First-principles data

* monoclinic CaClI in C2/m, #12: PBEsol+D3 V/N 32.3 Å³/atom
* rhombohedral VInO3 in R-3, #148: PBEsol (remark: doubtful: the k-mesh, or the interpolation on it, may be too coarse) elastic tensor component C44 68.03 GPa
* La3SbBiAs in C2/c, at 2 GPa: r2SCAN+SOC near-Fermi-level density of states (DOS, window half-width ≈ 0.4 eV) 0.169 states/eV per atom
* monoclinic KMgCuSe2 in P2/c, #13, at p = 6 GPa: r2SCAN calculated bandgap 2.05 eV
* trigonal PdCuIn2 in P-3m1, #164: HSE06 near-Fermi-level density of states (DOS, window half-width ≈ 0.4 eV) 0.369 states/eV per atom, highest Γ-point phonon frequency of the simulation cell 212.7 cm-1
* Mg2CdZnSe4 in Cm, +1.6% biaxial strain in the (001) plane, other dimensions held: PBEsol (remark: without LO-TO splitting) highest phonon wavenumber at q = 0 (without LO–TO splitting) 281 cm-1
* monoclinic Sr6S5Se in C2/m, #12: MACE-MPA-0 (machine-learned potential) bulk modulus B0 46 GPa
* orthorhombic VRuO4 in Cmmm, #65, at the lattice parameters of TaRuO4: HSE06 (remark: without LO-TO splitting) highest phonon wavenumber at q = 0 (without LO–TO splitting) 598 cm-1